First-principles data

* freestanding HfO₂ membrane with (101) faces and 8 cation layers, derived from the polar oIII polymorph (Pca2_1), c as the polar axis, 1×2 slab, 1 O²⁻ removed from the negative side and placed on the positive side in each 73 Å² cell: r²SCAN+rVV10 (remark: not checked against measurements) interlayer relaxation between cation layers 7 and 8 relative to the bulk (numbered from the positive polar surface) -8.5 %
* freestanding ZrO₂ membrane with (101) faces and 8 cation layers, derived from the polar oIII polymorph (Pca2_1), polar axis along c, 2 H₂O adsorbed on each surface per 37 Å² cell: r²SCAN+rVV10 (remark: not checked against measurements; it may have no barrier to the lower form; only metastable) interlayer relaxation between cation layers 7 and 8 relative to the bulk (numbered from the positive polar surface) -5.6 %
* a free-standing (112) film of 8 cation layers cut from tetragonal (P42/nmc) Hf0.5Zr0.5O2, indexed on a 3.6 × 3.6 × 5.2 Å cell, Hf and Zr in alternate planes, with 3 × (O added as a peroxide) on each face per 37 Å² cell: r²SCAN+rVV10 (remark: not checked against measurements; it may have no barrier to the lower form; only metastable) cation interlayer relaxation Δd_7,8 vs. bulk (counted from the higher-E_vac surface) -3.1 %
* free-standing α-Al₂O₃(011̄2) slab (corundum, R3̄c) with 14 cation layers, orientation given in the axes of a 4.8 × 4.8 × 13.0 Å cell, both faces clean: r²SCAN+rVV10 (remark: this method missed its lab check) surface relaxation of the metal-layer spacing d_7,8 compared with the bulk crystal (first layer outermost, mean of both surfaces) -0.1 %